Computed values

We ran r2SCAN on AsNi2PSr (#107) and found that its EFG Vzz (P) is 2.63 ×10²¹ V/m² and its electric field gradient asymmetry η at the phosphorus nucleus is 0.00.
When N3S2SeY6 (#12) is calculated with r2SCAN, the V/N is 18.1 A^3/atom.
When C4Ti5V (#12) is calculated with r2SCAN, the shear modulus is 88.4 GPa, the elastic modulus (E) is 230 GPa, the Poisson's ratio ν is 0.30, the crystallographic density Dx is 4.80 g/cm³, the inverse volume compressibility is 189 GPa and the universal elastic anisotropy index is 2.0.
When CaBeZr2N4 (Cmcm) is calculated with r2SCAN, the EFG Vzz (Ca) is 1.40 ×10²¹ V/m², the electric field gradient asymmetry η at the calcium nucleus is 0.92, the Ca NQCC (absolute value) is 1.39 MHz, the highest ν_NQR(Ca) is 0.270 MHz, the EFG Vzz (Be) is -0.30 ×10²¹ V/m² and the electric field gradient asymmetry η at the beryllium nucleus is 0.32.
We ran r2SCAN on CeIn2Ni9 (#127) and found that its logarithmic derivative of the magnetic moment with respect to volume is 2.20 and its inverse volume compressibility is 156 GPa.
We ran r2SCAN on Ga4Ni3PtY2 (#115) and found that its volume-normalized absorption cross section of a small nanosphere in water (400–700 nm) is 22 μm²/μm³ and its volume-normalized absorption cross section of a small nanosphere in water (700–1350 nm) is 5.4 μm²/μm³.
We ran r2SCAN on Al2Au6Pd (#12) and found that its stiffness coefficient c11 is 152 GPa, its stiffness coefficient c12 is 135 GPa, its stiffness coefficient c13 is 108 GPa, its stiffness coefficient c22 is 160 GPa, its stiffness coefficient c23 is 120 GPa and its stiffness coefficient c33 is 162 GPa.
When Mn3RhAs4 (P2/m) is calculated with r2SCAN, the product of resistivity and electron mean free path along the least favourable axis is 20.8 ×10⁻¹⁶ Ω m² and the transport spin polarization Pt is 83 %.
When Ag2Cs2Te4Zr (#21) is calculated with r2SCAN+rVV10, the calculated lowest direct bandgap including spin-orbit interaction is 1.86 eV.
When C13H11CuNO4 (#9) is calculated with r2SCAN+rVV10, the local magnetic moment on N is 0.06 μ_B and the local magnetic moment on Cu is 0.67 μ_B.
We ran r2SCAN on IrMg2RhSn4 (#38) and found that its real dielectric function ε1(633 nm) is 3.5 and its absorptive part ε2 of the complex permittivity for 633 nm light is 24.
We ran r2SCAN on As4Co6Sr (#187) and found that its magnetic moment per atom is 0.00 Bohr magnetons per atom.
We ran r2SCAN+U on Bi6CoO16S2 (#5) and found that its site-averaged Co spin moment (incl. induced contributions) is 3 μ_B.
We ran r2SCAN shifted to the HSE06 gap on HoO8RbSe2 (#147) and found that its RI (long-wavelength limit) is 1.62, its ion-clamped dielectric constant is 2.62, its RI at 589 nm is 1.64, its zero-frequency electronic birefringence Δn(0) is 0.024, its optical birefringence at 589 nm is 0.025 and its Abbe number Vd is 56.
When Co2NTa4 (#227) is calculated with r2SCAN, the stiffness coefficient c11 is 411 GPa, the stiffness coefficient c12 is 186 GPa and the stiffness coefficient c44 is 126 GPa.
We ran r2SCAN on AlLaPd2Sn (#129) and found that its DOS at EF with SOC is 0.58 per eV per atom.
When Sc8Zr4In (C2/m) is calculated with r2SCAN, the V/N is 23.8 A^3/atom.
We ran r2SCAN + SOC on CdGeHgSe4 (#82) and found that its SOC-induced split-off energy of the valence band is 0.32 eV, its spin splitting of the valence band is 0.00 meV, its valence-band linear Rashba/Dresselhaus spin-splitting coefficient is 0.06 eV Å, its magnitude of the conduction-band spin splitting is 0.00 meV and its linear spin-splitting coefficient of the conduction band is 0.09 eV Å.
When C12H12Cl3N2Sb (#2) is calculated with r2SCAN+rVV10, the bulk modulus is 17 GPa.
When C16H10BrNO4 (#2) is calculated with r2SCAN+rVV10 shifted to the HSE06 gap, the RI (long-wavelength limit) is 1.97, the ion-clamped dielectric constant is 3.90, the RI at 589 nm is 2.15, the zero-frequency electronic birefringence Δn(0) is 0.827, the optical birefringence at 589 nm is 1.129 and the photon energy at which the direct absorption coefficient reaches 1 μm⁻¹ is 2.74 eV.
We ran r2SCAN on AuGe4Sr2Zn3 (#115) and found that its ⟨V_Bader⟩(Sr) is 18.8 Å³, its ⟨V_Bader⟩(Au) is 24.9 Å³, its ⟨V_Bader⟩(Zn) is 16.7 Å³ and its ⟨V_Bader⟩(Ge) is 23.1 Å³.
When AuBaGaPt3 (#187) is calculated with r2SCAN, the average net Bader charge per Ba atom is 1.37 e, the average net Bader charge per Pt atom is -0.57 e, the average net Bader charge per Au atom is -0.30 e and the average net Bader charge per Ga atom is 0.64 e.
We ran r2SCAN+rVV10 on NH4AuI3 (P-1) and found that its EFG Vzz (N) is 0.44 ×10²¹ V/m², its electric field gradient asymmetry η at the nitrogen nucleus is 0.49, its N NQCC (absolute value) is 0.219 MHz and its highest ν_NQR(N) is 0.191 MHz.
When F5FeRb2 (#62) is calculated with HSE06, the calculated bandgap is 5.21 eV.
We ran r2SCAN on Ga3Mg3Pd2Pt (#189) and found that its volume-normalized absorption cross section of a small nanosphere in water (400–700 nm) is 17 μm²/μm³ and its volume-normalized absorption cross section of a small nanosphere in water (700–1350 nm) is 2.6 μm²/μm³.
We ran r2SCAN on Pd6Ag3Sb (P21/m) and found that its calculated Eg^SOC is 0.00 eV.
When AgSeY2 (#63) is calculated with r2SCAN (remark: metallic, and in good metals electrons carry most of the heat), the bulk-to-shear modulus ratio is 2.32, the speed of longitudinal sound waves is 4.40 km s⁻¹, the vt is 2.30 km s⁻¹, the mean sound speed is 2.57 km s⁻¹, the ΘD is 264 K and the κ_min is 0.59 W m-1 K-1.
When BaCaMgZn (#216) is calculated with r2SCAN, the V/N is 32.7 A^3/atom.
We ran r2SCAN+rVV10 on Br2Cs2I4Th (#12) and found that its Th NQCC (absolute value) is 1297 MHz, its highest ν_NQR(Th) is 389 MHz, its EFG Vzz (I) is 10.8 ×10²¹ V/m², its electric field gradient asymmetry η at the iodine nucleus is 0.58, its I NQCC (absolute value) is 180 MHz and its highest ν_NQR(I) is 51.0 MHz.
We ran r2SCAN+U on FeLa2O5 (#62) and found that its average net Bader charge per La atom is 2.17 e, its average net Bader charge per Fe atom is 1.87 e and its average net Bader charge per O atom is -1.24 e.
We ran r2SCAN on FeIrNiTi (#47) and found that its product of resistivity and electron mean free path along the least favourable axis is 12.7 ×10⁻¹⁶ Ω m² and its transport spin polarization Pt is -44 %.
We ran r2SCAN on CrRh5Pt6 (Immm) and found that its formation energy from the elements is -0.11 eV per atom.